Simulation summary

When HNiS2 [Cmcm] is calculated with DFT-LDA, the heat of formation is -0.40 eV/atom.

When HfCu [R-3m] is calculated with PET-OMAD-S (machine-learned potential), the heat of formation is 0.15 eV/atom.

When ordered Ga1.5In0.5O3 [R3] is calculated with DFT (PBE), the heat of formation is -1.71 eV/atom.

We ran DFT (PBEsol) on Ti2AlAs3 [P-6m2] and found that its heat of formation is -0.61 eV/atom.

We ran revTPSS on cesium monoantimonide [F-43m] (remark: doubtful: it includes the strain energy of another functional's geometry) and found that its heat of formation is 0.73 eV/atom.

We ran MACE-MPA-0 (machine-learned potential) on ScNbS4 [I-4] and found that its heat of formation is -1.06 eV/atom.

Experiment gives TaAl (phase not stated) a formation enthalpy of -19.2 kcal/mol (298 K). When TaAl [R-3m] is calculated with WC, the heat of formation is -0.05 eV/atom.

When CdSnSe2 [P4mm] is calculated with DFT-LDA (remark: doubtful: it includes the strain energy of another functional's geometry), the heat of formation is -0.18 eV/atom.

When Cs2AuAsI6 [P4/mmm] is calculated with DFT (PBEsol), the heat of formation is -0.88 eV/atom.

When Pb2SeCTe5 [P3m1] is calculated with DFT (PBE) (remark: doubtful: it includes the strain energy of another functional's geometry), the heat of formation is 0.39 eV/atom.

We ran DFT (PBE) on Cu2PbGeSe4 [I-4] and found that its heat of formation is -0.23 eV/atom.

As measured, InSb (zincblende, F-43m) has a formation enthalpy of -30.5 kJ/mol (300 K). We ran PBE+D4 on wurtzite indium monoantimonide (relaxed from Cmc2_1) and found that its heat of formation is -0.03 eV/atom.